DFT results

Formula; Case; Functional; Remark; Result
freestanding (011)-oriented Hf₀.₅Zr₀.₅O₂ thin film 8 cation layers thick, cut from the ferroelectric orthorhombic Pca2_1 phase; c as the polar axis, Hf and Zr alternating plane by plane, 1 by 2 supercell of area 75 Å² with 1 O²⁻ shifted to its positive face from its negative face; r²SCAN+rVV10; not checked against measurements; "eff. coordination no., cation layer 7 from the positive-polarization side 6.4; eff. coordination no., cation layer 8 from the positive-polarization side 5.0"
freestanding (111)-oriented ZrO₂ thin film 10 cation layers thick, cut from the ferroelectric orthorhombic Pca2_1 phase; polarization along c, per 46 Å² cell: 4 H₂O on each side, 1 H⁺ removed from the positive side and added to the negative side; r²SCAN+rVV10; not checked against measurements; "eff. coordination no., cation layer 7 from the positive-polarization side 6.8; eff. coordination no., cation layer 8 from the positive-polarization side 6.8; eff. coordination no., cation layer 9 from the positive-polarization side 6.7; eff. coordination no., cation layer 10 from the positive-polarization side 6.7"